YH<sub>2</sub>Cl (R-3m, rhombohedral) by r2SCAN+rVV10 -> electron DOS effective mass 3.7 m₀, effective DOS N<sub>c</sub> (T = 300 K) 1.8e+20 per cm³, energy of the next conduction band above the lowest one 0.21 eV, hole eff. mass 0.26 m₀, hole DOS effective mass 0.81 m₀, effective density of states in the valence band at 300 K 1.8e+19 per cm³